DFT results

compound; symmetry; theory; result
LiPd6Si4; P-6m2; r2SCAN; "Pd-4d N(EF) per eV per Pd atom 0.13; Si-3p N(EF) per eV per Si atom 0.30"
Sc4ZrCu; P4/mmm; r2SCAN; "elastic modulus c11 121 GPa; elastic modulus c12 29.2 GPa; elastic modulus c13 48.3 GPa; elastic modulus c33 108 GPa; elastic modulus c44 44.9 GPa; elastic modulus c66 20.8 GPa"
W2Ru5Ir; I4/mmm; r2SCAN; average volume per atom 14.1 Å^3/atom
scandium diiodide; P63mc; r²SCAN+rVV10; dNN(Sc–I) 2.94 Å
NaLiMnO3; C2/m; r²SCAN+U; formation energy -2.07 eV atom⁻¹
Ni3InAl2; P4/mmm; r2SCAN; average volume per atom 12.9 Å^3/atom
Sc2PdPt9; P4/mmm; r2SCAN; "unscreened plasma frequency 4.42 eV; rms electron group velocity at EF 3.49 ×10⁵ m/s; ρλ 10.0 ×10⁻¹⁶ Ω m²; ħω_p,min 3.42 eV; largest principal plasma frequency 4.84 eV; product of bulk resistivity and mean free path (ρ0λ) along the optimal axis 8.65 ×10⁻¹⁶ Ω m²"
LaMgZn17; R3m; r2SCAN; "abs. cross section per particle volume (small sphere in water, 400–700 nm) 8.3 μm²/μm³; abs. cross section per particle volume (small sphere in water, 700–1350 nm) 2.7 μm²/μm³"